First-principles data

formula	case	theory	remark	Br 3d5/2 core-level binding energy (CLBE, Fermi-level reference, aligned to one measured peak) [eV]
bare Rh(111) slab	Br atom (bonded to Si, and to Rh of the surface; one of 3 alike) of intact adsorbed SiBr4, coverage 1.01 per nm²	RPBE ΔSCF on r2SCAN+rVV10 geometries	its lab check passed, but had no case like this; at best metastable, as a reacted form is lower	70.22
TiN(111), with a full layer of NH in the places of the next N	Br atom (bonded to Hf; accepting an H bond from N; one of 4 alike) of intact adsorbed HfBr4, coverage 1.08 per nm²	RPBE ΔSCF on r2SCAN+rVV10 geometries	its lab check passed, but had no case like this; an idealized termination	68.24